Simulation summary

BrClHg<sub>2</sub>S [C2/m] by r2SCAN+rVV10 -> effective electron mass in the b direction 0.22 m0, effective mass of electrons at an angle of 11° to the normal of the (100) plane 0.30 m0, effective electron mass at 11° to the c direction 0.49 m0
CsPdH [Cmcm] by r2SCAN+rVV10 -> electron effective mass m<sub>e</sub>* along the a direction 0.60 m0, effective electron mass in the b direction 0.64 m0, electron effective mass along the c axis 2.3 m0
ordered Cs<sub>1.5</sub>K<sub>0.5</sub>InCl<sub>3</sub> [C2/m] by r2SCAN+rVV10 -> m<sub>e</sub>* at 8° from a 0.67 m0, effective electron mass in the b direction 0.68 m0, m<sub>e</sub>* at 8° from the ab-plane normal 0.80 m0
ordered In<sub>0.5</sub>Al<sub>0.5</sub>S [C2/c] by r2SCAN+rVV10 -> electron effective mass along the c axis 0.083 m0, conduction-band effective mass along the bc-plane normal 0.49 m0, effective electron mass in the b direction 0.56 m0
F<sub>6</sub>InLiZn [P4<sub>2</sub>nm] by DFT (r2SCAN) -> effective mass of electrons in the (001) plane 0.57 m0, electron effective mass along the c axis 0.54 m0
Na2InTiS4 [P2/m] by DFT (r2SCAN) -> effective electron mass in the b direction 0.45 m0, m<sub>e</sub>* (5° from [101]) 2.4 m0, m<sub>e</sub>* (2° from [10−1]) 7.8 m0
P<sub>2</sub>Se<sub>7</sub>Zr [Fddd] by r2SCAN+rVV10 -> electron effective mass along the c axis 0.74 m0, effective electron mass in the b direction 1.8 m0, electron effective mass m<sub>e</sub>* along the a direction 3.6 m0
Ag<sub>2</sub>GeS<sub>4</sub>Zn [Pmn2<sub>1</sub>] by DFT (r2SCAN) -> electron effective mass m<sub>e</sub>* along the a direction 0.19 m0, electron effective mass along the c axis 0.21 m0, effective electron mass in the b direction 0.22 m0